First-principles data

HSE06+SOC gives electrons in CaSnS2 in P21/m a peak thermoelectric power factor per relaxation time at room temperature for a thermopower magnitude of 100 μV/K or more of 2.3 ×10¹⁰ W/(m K² s), a peak thermoelectric power factor per relaxation time at 600 K for a thermopower magnitude of 100 μV/K or more of 6.6 ×10¹⁰ W/(m K² s) and a peak thermoelectric power factor per relaxation time at 900 K for a thermopower magnitude of 100 μV/K or more of 15 ×10¹⁰ W/(m K² s).

r2SCAN+U predicts that BaCe2O4 in Pnma has an O rms displacement from equilibrium along a, ⟨u_a²⟩^(1/2), at 298 K of 0.105 Å, an RMS atomic displacement (O, b axis, 298 K) of 0.089 Å and an rms displacement of O along c at 298 K of 0.099 Å.